monoclinic MgZnSi₂N₄ in Pc, #7 (at 20 GPa) was studied in PET-MAD-S 1.6 (machine-learned potential), where its volume equals 10 Å³ per atom.
Within PET-OMat-S+D3(BJ) (machine-learned potential), trigonal In₂GaAsSb₂ in P3m1, #156 (at 1.5 GPa) (remark: without LO-TO splitting) is found to have a highest zone-center phonon of 218 cm⁻¹.